Calculated properties

According to RPA@PBEsol//r2SCAN+rVV10, the reaction O(surface) + 2 HCl(g) → 2 Cl(surface) + H2O(g) on SnO2(110) (rutile, initially clean) following 1:2 O-to-Cl exchange of 0.8 O/nm² (simulation cell with a 1.29 nm² cross-section parallel to the surface) (remark: not checked against measurements; sensitive to the slab's thickness) has a mean reaction energy (from zero up to this coverage) of -2.08 eV.

At the r2SCAN+rVV10 level, the reaction 1/2 H2(g) → H(surface) on Cu(111) surface carrying 6.1 adsorbed hydrogen atoms per nm², with no termination before adsorption (simulation cell with a 0.66 nm² cross-section parallel to the surface) (remark: this method missed its lab check) shows a mean reaction energy (from zero up to this coverage) of -0.37 eV and a mean reaction energy (from 4.6 per nm² up to this coverage) of -0.38 eV.

According to r2SCAN+rVV10, the reaction OH(surface) + 1/2 F2(g) → F(surface) + 1/2 O2(g) + 1/2 H2(g) on (0001) face of 4H-SiC, each outermost silicon atom capped by one OH, after exchanging 6.1 OH per square nanometer for fluorine (simulation cell with a 0.98 nm² cross-section parallel to the surface) (remark: this method missed its lab check on metals; on the hexagonally stacked one of this polytype's two terraces; the starting surface has a lower form) has a mean reaction energy (from zero up to this coverage) of -0.57 eV.

At the r2SCAN+rVV10 level, the reaction N(surface) + 3 HF(g) → 3 F(surface) + NH3(g) on initially bare (10-10) surface of AlN after replacing 3.2 N per nm² with 3 F each (simulation cell with a 0.93 nm² cross-section parallel to the surface) (remark: not checked against measurements) shows a mean reaction energy (from zero up to this coverage) of -6.21 eV and a mean reaction energy (from 2.2 per nm² up to this coverage) of -5.32 eV.

At the RPBE//r2SCAN+rVV10 level, the reaction NH2(surface) + HF(g) → F(surface) + NH3(g) on rearranged form of amorphous Si3N4 with NH2 and NH, after replacing 2.6 NH2 per nm² by F (1.16 nm² cell) (remark: not checked against measurements; its edge-sharing tetrahedra may be unusually reactive; one patch of a glass that a learned potential made) shows a mean reaction energy (from zero up to this coverage) of -1.07 eV and a mean reaction energy (from 1.7 per nm² up to this coverage) of -0.96 eV.

At the r2SCAN+rVV10 level, the reaction N(surface) + 3/2 Cl2(g) → 3 Cl(surface) + 1/2 N2(g) on initially bare (100) surface of TiN after replacing 2.8 N per nm² with 3 Cl each (simulation cell with a 0.71 nm² cross-section parallel to the surface) (remark: not checked against measurements; a rebuilt layer, which a real surface needn't reach) shows a mean reaction energy (from zero up to this coverage) of -5.14 eV.

According to rev-vdW-DF2//r2SCAN+rVV10, the reaction OH(surface) + 1/2 F2(g) → F(surface) + 1/2 O2(g) + 1/2 H2(g) on rearranged OH-terminated amorphous SiO2 with 0.7 OH/nm² replaced by F (simulation cell with a 1.45 nm² cross-section parallel to the surface) (remark: not checked against measurements; one patch of a glass that a learned potential made) has a mean reaction energy (from zero up to this coverage) of -0.63 eV.

According to r2SCAN+rVV10, the reaction H2O(g) → O(surface) + H2(g) on clean RuAl(110) surface after uptake of 4.0 O atoms/nm² (simulation cell with a 1.00 nm² cross-section parallel to the surface) (remark: this method missed its lab check; r2SCAN+rVV10's magnetism here may be an artefact; this coverage is unstable against its neighbours, or a lower structure was missed) has a mean reaction energy (from zero up to this coverage) of -0.81 eV.

At the r2SCAN+rVV10 level, the reaction O(g) → O(surface) on W(110) surface carrying 1.2 adsorbed oxygen atoms per nm², with no termination before adsorption (simulation cell with a 0.85 nm² cross-section parallel to the surface) (remark: this method missed its lab check) shows a mean reaction energy (from zero up to this coverage) of -7.33 eV.

According to r2SCAN+rVV10, the reaction S(surface) + 1/2 O2(g) → O(surface) + 1/2 S2(g) on monolayer MoS2, after replacing 8.6 S per nm² by O (1.40 nm² cell) (remark: not checked against measurements) has a mean reaction energy (from zero up to this coverage) of -0.33 eV.

According to HSE06//r2SCAN+rVV10, the reaction HF(g) → HF(surface, split or whole) on initially bare monoclinic HfO2(-111), after adsorbing 6.9 HF per nm² (1.31 nm² cell) (remark: not checked against measurements; a rebuilt layer, which a real surface needn't reach) has a mean reaction energy (from zero up to this coverage) of -1.62 eV and a mean reaction energy (from 5.3 per nm² up to this coverage) of -1.42 eV.

At the RPBE//r2SCAN+rVV10 level, the reaction OH(surface) + HCl(g) → Cl(surface) + H2O(g) on Si0.5Ge0.5(100), with OH on each dimer's Si and H on its Ge, on alternate sides of the row, after replacing 2.4 OH per nm² by Cl (simulation cell with a 1.23 nm² cross-section parallel to the surface) (remark: r2SCAN+rVV10 missed its lab check on metals; one random arrangement of the alloy) shows a mean reaction energy (from zero up to this coverage) of -0.25 eV and a mean reaction energy (from 1.6 per nm² up to this coverage) of -0.26 eV.